Calculations on PrPdSn (Pnma) with r2SCAN (remark: 4f levels left out) yield a calculated band gap of 0.00 eV.